Simulation summary

Formula & Space group & Functional & Result \\
\hline
Tl2NiVF6 & Fm-3m & r²SCAN+U & energy above the ground-state hull 47 meV per atom; theoretical density 7.40 g/cm3; formation enthalpy with spin-orbit coupling -2.352 eV atom⁻¹ \\
CsYMnCl$_{6}$ (cesium yttrium manganese chloride) & P312 & r²SCAN+U+rVV10 shifted to the HSE06 gap & lowest photon energy with direct absorption coefficient α$_{dir}$ ≥ 1 μm⁻¹ 5.61 eV; theoretical absorption onset energy minus bandgap 0.18 eV; lowest photon energy with direct absorption coefficient α$_{dir}$ ≥ 10 μm⁻¹ 6.65 eV; direct optical absorption coefficient α at λ = 589 nm 0.00 per μm; ideal solar cell efficiency for a 0.5 μm thick absorber with direct absorption only 0.0 % \\
Zr3Co2Ru & P4/mmm & r²SCAN + spin-orbit coupling & spin magnetization μ₀M 0.23 T \\
Ba$_{2}$ZnNpO$_{6}$ (barium zinc neptunium oxide) & Fm-3m & r2SCAN & CBM effective mass 42.00 m_e \\